Calculated properties

Within transition-state theory on rev-vdW-DF2//r²SCAN+rVV10, the reaction Ru(tmm)(CO)3 → Ru(tmm)(CO)2* + CO* (Ru(tmm)(CO)3 = tricarbonyl(trimethylenemethane)ruthenium) at a full inhibitor layer of CF3C2H4SH (bound by CF3C2H4SH → C3H4SF3* + ½ H2; 5.6 per nm²) on clean TiN (100) facet (in-plane cell area 1.78 nm², pressure of the gas 10 Pa) (remark: not checked against measurements; from a constrained structure, not a true saddle; the final products' energy is unknown; with estimated vibrations) is found to have a log10 of the net rate per site in s⁻¹, ignoring competing reactions (150 °C) of -104.9, a log10 of the net rate per site in s⁻¹, ignoring competing reactions (250 °C) of -85.3 and a log10 of the net rate per site in s⁻¹, ignoring competing reactions (350 °C) of -72.0.
Within transition-state theory on optB88-vdW//r²SCAN+rVV10, the reaction [C4H9S]* + TiBr4 → Br* + [C4H9S]TiBr3 at a full inhibitor layer of butanethiol (bound by BuSH → C4H9S* + ½ H2; 5.7 per nm²), less one molecule per cell, on bare Ru(0001) (1.57 nm² cell, gas at 10 Pa) (remark: not checked against measurements; from a constrained structure, not a true saddle; the adsorbed precursor is ionized, so this holds only at about one per cell; the products lie above the transition state; the separated products may be too high; the top may be a constrained point on the way into the layer; with estimated vibrations) is found to have a log10 of the net rate per site in s⁻¹, ignoring competing reactions (250 °C) of -2.8, a log10 of the net rate per site in s⁻¹, ignoring competing reactions (400 °C) of -0.9 and a log10 of the net rate per site in s⁻¹, ignoring competing reactions (550 °C) of 0.1.
Within transition-state theory on r²SCAN+rVV10, the reaction O-H* + HfCp(NMe2)3 → O-Hf(C5H5)(NMe2)2* + HNMe2 (HfCp(NMe2)3 = (cyclopentadienyl)tris(dimethylamido)hafnium) at a full inhibitor layer of octylphosphonic acid (bound by OctPO3H2 + OH* → PC8H17O3* + H* + H2O; 5.0 per nm²), less one molecule per cell, on amorphous HfO$_{2}$ surface with an OH density of 6.7 nm⁻² (in-plane cell area 1.19 nm², pressure of the gas 10 Pa) (remark: not checked against measurements; from a constrained structure, not a true saddle; one patch of a glass that a learned potential made; the final products' energy is unknown; the reference layer relaxed to a lower form; with estimated vibrations) is found to have a log10 of the net rate per site in s⁻¹, ignoring competing reactions (150 °C) of -87.5, a log10 of the net rate per site in s⁻¹, ignoring competing reactions (250 °C) of -72.2 and a log10 of the net rate per site in s⁻¹, ignoring competing reactions (350 °C) of -61.7.
Within transition-state theory on r²SCAN+rVV10, the reaction RuO4 → RuO4* (between the inhibitors) at a full inhibitor layer of butyltrihydroxysilane (bound by Si(nBu)(OH)3 → SiC4H11O3* + ½ H2; 5.4 per nm²), less one molecule per cell, on clean copper (111) surface (in-plane cell area 1.48 nm², pressure of the gas 10 Pa) (remark: not checked against measurements; from a constrained structure, not a true saddle; the inhibitors move aside, over an unknown barrier; the reference layer relaxed to a lower form; the top may be a constrained point on the way into the layer; with estimated vibrations) is found to have a log10 of the net rate per site in s⁻¹, ignoring competing reactions (150 °C) of 4.3, a log10 of the net rate per site in s⁻¹, ignoring competing reactions (250 °C) of 4.2 and a log10 of the net rate per site in s⁻¹, ignoring competing reactions (350 °C) of 4.2.
Within transition-state theory on optB88-vdW//r²SCAN+rVV10, the reaction Cl* + Hf(NMe2)4 → NMe2* + HfCl(NMe2)3 (Hf(NMe2)4 = tetrakis(dimethylamido)hafnium) on β-Si3N4(0001) with 6.0 Cl and 6.0 NH per nm² (1.50 nm² cell, gas at 10 Pa) (remark: r2SCAN+rVV10 missed its lab check on sticking probabilities) is found to have a log10 of the net rate per site in s⁻¹, ignoring competing reactions (150 °C) of -22.9, a log10 of the net rate per site in s⁻¹, ignoring competing reactions (250 °C) of -19.8, a log10 of the net rate per site in s⁻¹, ignoring competing reactions (350 °C) of -17.7 and a log10 of the net rate per site in s⁻¹, ignoring competing reactions (450 °C) of -16.1.
Within transition-state theory on rev-vdW-DF2//r²SCAN+rVV10, the reaction O-H* + Hf(MeCp)2Me(OMe) → O-Hf(MeCp)2(OMe)* + CH4 (Hf(MeCp)2Me(OMe) = methoxo(methyl)bis(methylcyclopentadienyl)hafnium) on amorphous Si$_{2}$N$_{2}$O slab bearing NH$_{2}$ (1.7 nm⁻²), OH (3.4 nm⁻²) and NH (3.4 nm⁻²) (in-plane cell area 1.18 nm², pressure of the gas 10 Pa) (remark: this method missed its lab check on sticking probabilities; its edge-sharing tetrahedra may be unusually reactive; one patch of a glass that a learned potential made; the slab has a lower form; with estimated vibrations) is found to have a log10 of the net rate per site in s⁻¹, ignoring competing reactions (150 °C) of -3.7, a log10 of the net rate per site in s⁻¹, ignoring competing reactions (250 °C) of -3.8, a log10 of the net rate per site in s⁻¹, ignoring competing reactions (350 °C) of -3.9 and a log10 of the net rate per site in s⁻¹, ignoring competing reactions (450 °C) of -4.0.
Within transition-state theory on optB88-vdW//r²SCAN+rVV10, the reaction O-[C3H9Si]* + GaCl3 → O-GaCl2* + [C3H9Si]Cl at a full inhibitor layer of (dimethylamino)trimethylsilane (bound by SiMe3(NMe2) + H* → SiC3H9* + C2H7N; 2.8 per nm²) on amorphous SiO$_{2}$ surface with an OH density of 4.1 nm⁻² (in-plane cell area 1.45 nm², pressure of the gas 10 Pa) (remark: not checked against measurements; one patch of a glass that a learned potential made; the slab has a lower form; with estimated vibrations) is found to have a log10 of the net rate per site in s⁻¹, ignoring competing reactions (150 °C) of -10.7, a log10 of the net rate per site in s⁻¹, ignoring competing reactions (250 °C) of -8.8 and a log10 of the net rate per site in s⁻¹, ignoring competing reactions (350 °C) of -7.6.
Within transition-state theory on r²SCAN+rVV10, the reaction O-H* + HfCl4 → O-HfCl3* + HCl at a full inhibitor layer of (dimethylamino)trimethylsilane (bound by SiMe3(NMe2) + H* → SiC3H9* + C2H7N; 2.8 per nm²) on hydroxylated wurtzite ZnO(0001), with 5.6 bridging OH per nm² (1.44 nm² cell, gas at 10 Pa) (remark: not checked against measurements; a surface atom is drawn up, over an unknown barrier; from a constrained structure, not a true saddle; other bonds change too; the polar slab has an unscreened field; the top may be a constrained point on the way into the layer; with estimated vibrations) is found to have a log10 of the net rate per site in s⁻¹, ignoring competing reactions (150 °C) of -4.2, a log10 of the net rate per site in s⁻¹, ignoring competing reactions (250 °C) of -3.5 and a log10 of the net rate per site in s⁻¹, ignoring competing reactions (350 °C) of -3.0.
Within transition-state theory on r²SCAN+rVV10, the reaction O-H* + MoCl5 → O-MoCl4* + HCl at a full inhibitor layer of trimethoxy(propyl)silane (bound by Si(nPr)(OMe)3 + H* → SiC5H13O2* + CH4O; 1.6 per nm²) on amorphous Ta$_{2}$O$_{5}$ surface with an OH density of 4.7 nm⁻² (in-plane cell area 1.27 nm², pressure of the gas 10 Pa) (remark: not checked against measurements; one patch of a glass that a learned potential made; the slab has a lower form; with estimated vibrations) is found to have a log10 of the net rate per site in s⁻¹, ignoring competing reactions (250 °C) of -1.3, a log10 of the net rate per site in s⁻¹, ignoring competing reactions (400 °C) of -1.1 and a log10 of the net rate per site in s⁻¹, ignoring competing reactions (550 °C) of -1.0.
Within transition-state theory on optB88-vdW//r²SCAN+rVV10, the reaction CHO2* + H2O → HCOOH + OH* at a full inhibitor layer of HCOOH (bound by HCOOH → CHO2* + ½ H2; 7.4 per nm²) on clean tungsten (110) surface (in-plane cell area 1.48 nm², pressure of the gas 10 Pa) (remark: r2SCAN+rVV10 missed its lab check on layers' densities and losses; the loss may only thin the layer) is found to have a log10 of the net rate per site in s⁻¹, ignoring competing reactions (150 °C) of -7.7, a log10 of the net rate per site in s⁻¹, ignoring competing reactions (250 °C) of -5.0, a log10 of the net rate per site in s⁻¹, ignoring competing reactions (350 °C) of -3.1 and a log10 of the net rate per site in s⁻¹, ignoring competing reactions (450 °C) of -1.8.
Within transition-state theory on optB88-vdW//r²SCAN+rVV10, the reaction O-H* + MoO2Cl2 → O-MoO2Cl* + HCl at a full inhibitor layer of pinacolborane (bound by HBpin + H* → BC6H12O2* + H2; 2.7 per nm²), less one molecule per cell, on amorphous Al$_{2}$O$_{3}$ surface with an OH density of 7.2 nm⁻² (in-plane cell area 1.11 nm², pressure of the gas 10 Pa) (remark: not checked against measurements; one patch of a glass that a learned potential made; other bonds change too; the slab has a lower form; with estimated vibrations) is found to have a log10 of the net rate per site in s⁻¹, ignoring competing reactions (250 °C) of 3.9, a log10 of the net rate per site in s⁻¹, ignoring competing reactions (400 °C) of 3.0 and a log10 of the net rate per site in s⁻¹, ignoring competing reactions (550 °C) of 2.3.
Within transition-state theory on HSE06-D3(BJ)//r²SCAN+rVV10, the reaction O-H* + MoO2Cl2 → O-MoO2Cl* + HCl at a full inhibitor layer of acetic acid (bound by AcOH + OH* → C2H3O2* + H2O; 4.1 per nm²), less one molecule per cell, on a-MoO$_{3}$ surface (4.1 OH nm⁻²) representing the native oxide of molybdenum (in-plane cell area 1.46 nm², pressure of the gas 10 Pa) (remark: not checked against measurements; a structure isn't fully relaxed; from a constrained structure, not a true saddle; one patch of a glass that a learned potential made; the reference layer relaxed to a lower form; with estimated vibrations) is found to have a log10 of the net rate per site in s⁻¹, ignoring competing reactions (250 °C) of 2.5, a log10 of the net rate per site in s⁻¹, ignoring competing reactions (400 °C) of 1.7 and a log10 of the net rate per site in s⁻¹, ignoring competing reactions (550 °C) of 1.2.
Within transition-state theory on rev-vdW-DF2//r²SCAN+rVV10, the reaction O-H* + MoO2Cl2 → O-MoO2Cl* + HCl at a full inhibitor layer of butylphosphonic acid (bound by BuPO3H2 + OH* → PC4H10O3* + H2O; 1.4 per nm²), less one molecule per cell, on amorphous WO3 with 4.1 OH per nm² (a model of tungsten's native oxide) (1.46 nm² cell, gas at 10 Pa) (remark: not checked against measurements; a lower path may exist; from a constrained structure, not a true saddle; one patch of a glass that a learned potential made; the constraint may raise the top; with estimated vibrations) is found to have a log10 of the net rate per site in s⁻¹, ignoring competing reactions (250 °C) of -1.5, a log10 of the net rate per site in s⁻¹, ignoring competing reactions (400 °C) of -1.4 and a log10 of the net rate per site in s⁻¹, ignoring competing reactions (550 °C) of -1.2.
The reaction Hacac → acac* + H* (by O-H scission, with the H going to the surface's N; Hacac = acetylacetone (enol)) on bare cubic TaN(100), distorted (1.54 nm² cell, gas at 10 Pa) was studied in transition-state theory on optB88-vdW//r²SCAN+rVV10 (remark: r2SCAN+rVV10 missed its lab check on sticking probabilities; a lower path may exist; a structure isn't fully relaxed; its electronic state is in doubt; the ideal slab's distortion is peculiar to this cell; the product can fall back, so it assumes a further step that takes 1 s), where its log10 of the net rate per site in s⁻¹, ignoring competing reactions (150 °C) equals -1.8, its log10 of the net rate per site in s⁻¹, ignoring competing reactions (250 °C) equals 0.5, its log10 of the net rate per site in s⁻¹, ignoring competing reactions (350 °C) equals 0.5 and its log10 of the net rate per site in s⁻¹, ignoring competing reactions (450 °C) equals 0.4.
The reaction [C4H9S]* + HfCl4 → Cl* + [C4H9S]HfCl3 at a full inhibitor layer of butanethiol (bound by BuSH → C4H9S* + ½ H2; 5.0 per nm²) on 0.50 ML O/Mo(110) in the (2×1) phase (3-fold hollow sites) (in-plane cell area 1.82 nm², pressure of the gas 10 Pa) was studied in transition-state theory on optB88-vdW//r²SCAN+rVV10 (remark: not checked against measurements; from a constrained structure, not a true saddle; the products lie above the transition state; the top may be a constrained point on the way into the layer; with estimated vibrations), where its log10 of the net rate per site in s⁻¹, ignoring competing reactions (150 °C) equals -10.6, its log10 of the net rate per site in s⁻¹, ignoring competing reactions (250 °C) equals -8.6 and its log10 of the net rate per site in s⁻¹, ignoring competing reactions (350 °C) equals -7.2.
Within transition-state theory on optB88-vdW//r²SCAN+rVV10, the reaction HfCl4 → HfCl3* + Cl* at a full inhibitor layer of (dimethylamino)trimethylsilane (bound by SiMe3(NMe2) → SiC5H14N* + ½ H2; 2.0 per nm²), less one molecule per cell, on β-Mo$_{2}$N-type W$_{2}$N(001), tetragonal, bare (in-plane cell area 1.46 nm², pressure of the gas 10 Pa) (remark: not checked against measurements; its electronic state is in doubt; the product can fall back, so it assumes a further step that takes 1 s; the slab has a lower form; with estimated vibrations) is found to have a log10 of the net rate per site in s⁻¹, ignoring competing reactions (150 °C) of -2.8, a log10 of the net rate per site in s⁻¹, ignoring competing reactions (250 °C) of -2.2 and a log10 of the net rate per site in s⁻¹, ignoring competing reactions (350 °C) of -1.7.
Within transition-state theory on optB88-vdW//r²SCAN+rVV10, the reaction MoCl5 → MoCl4* + Cl* on Ge(100)-(2×1), with one H on each dimer atom (1.28 nm² cell, gas at 10 Pa) (remark: r2SCAN+rVV10 missed its lab check on sticking probabilities; a lower path may exist; an electron probably moves on adsorption; the product can fall back, so it assumes a further step that takes 1 s; with estimated vibrations) is found to have a log10 of the net rate per site in s⁻¹, ignoring competing reactions (150 °C) of -1.0, a log10 of the net rate per site in s⁻¹, ignoring competing reactions (250 °C) of -2.6, a log10 of the net rate per site in s⁻¹, ignoring competing reactions (350 °C) of -4.3 and a log10 of the net rate per site in s⁻¹, ignoring competing reactions (450 °C) of -5.5.
The reaction SiMe2(NMe2)2 → SiMe2(NMe2)* + NMe2* (SiMe2(NMe2)2 = bis(dimethylamino)dimethylsilane) on wurtzite CoO(0001) with 5.7 bridging OH per nm² (a model of native cobalt oxide) (in-plane cell area 1.40 nm², pressure of the gas 10 Pa) was studied in transition-state theory on optB88-vdW//r²SCAN+rVV10 (remark: r2SCAN+rVV10 missed its lab check on sticking probabilities; includes a rearrangement of the surface; the product can fall back, so it assumes a further step that takes 1 s; this method nearly closes the oxide's gap), where its log10 of the net rate per site in s⁻¹, ignoring competing reactions (150 °C) equals -0.6, its log10 of the net rate per site in s⁻¹, ignoring competing reactions (250 °C) equals -1.4, its log10 of the net rate per site in s⁻¹, ignoring competing reactions (350 °C) equals -3.3 and its log10 of the net rate per site in s⁻¹, ignoring competing reactions (450 °C) equals -4.8.
The reaction Mo(NtBu)2(NMe2)2 → Mo(NtBu)2(NMe2)* + NMe2* (Mo(NtBu)2(NMe2)2 = bis(tert-butylimido)bis(dimethylamido)molybdenum) on clean cobalt (0001) surface (in-plane cell area 1.47 nm², pressure of the gas 10 Pa) was studied in transition-state theory on rev-vdW-DF2//r²SCAN+rVV10 (remark: this method missed its lab check on sticking probabilities; crowded by its periodic images; from a constrained structure, not a true saddle; with estimated vibrations), where its log10 of the net rate per site in s⁻¹, ignoring competing reactions (150 °C) equals 4.2, its log10 of the net rate per site in s⁻¹, ignoring competing reactions (250 °C) equals 4.1, its log10 of the net rate per site in s⁻¹, ignoring competing reactions (350 °C) equals 4.1 and its log10 of the net rate per site in s⁻¹, ignoring competing reactions (450 °C) equals 2.7.
Within transition-state theory on optB88-vdW//r²SCAN+rVV10, the reaction C2H3O2* → C2H2O + HO* at a full inhibitor layer of acetic acid (bound by AcOH → C2H3O2* + ½ H2; 7.2 per nm²) on clean platinum (111) surface (surface cell area 1.67 nm²) (remark: r2SCAN+rVV10 missed its lab check on layers' densities and losses; a higher saddle may lie on the way; faster ways of decomposing weren't searched; other bonds change too; the product can fall back, so it assumes a further step that takes 1 s; the products may lie far above their lowest places; the saddle may be that of another motion; with estimated vibrations) is found to have a log10 of the net rate per site in s⁻¹, ignoring competing reactions (150 °C) of -25.0, a log10 of the net rate per site in s⁻¹, ignoring competing reactions (250 °C) of -17.7, a log10 of the net rate per site in s⁻¹, ignoring competing reactions (350 °C) of -13.6 and a log10 of the net rate per site in s⁻¹, ignoring competing reactions (450 °C) of -11.7.
The reaction Cl* + Si3H8 → SiH3* + SiH2(SiH3)Cl on Cl-terminated Si(100)-(2×1), one Cl per surface dimer atom (in-plane cell area 1.18 nm², pressure of the gas 10 Pa) was studied in transition-state theory on ωB97M-V//r²SCAN+rVV10 (remark: r2SCAN+rVV10 missed its lab check on sticking probabilities; a higher saddle may lie on the way; a lower path may exist; other bonds change too; the saddle covers only part of the step), where its log10 of the net rate per site in s⁻¹, ignoring competing reactions (150 °C) equals -16.1, its log10 of the net rate per site in s⁻¹, ignoring competing reactions (250 °C) equals -13.4, its log10 of the net rate per site in s⁻¹, ignoring competing reactions (350 °C) equals -11.5 and its log10 of the net rate per site in s⁻¹, ignoring competing reactions (450 °C) equals -10.1.